cubic Mo (Im-3m), interstitial boron paired with off-centre substitutional fluorine on the molybdenum site, supercell: 108 sites, separation: 3.09 Å, shared host neighbors: 2, Mo neighbors: 6 for B, 5 for F
functional: r2SCAN meta-GGA
displacement of F off the lattice site: 1.09 Å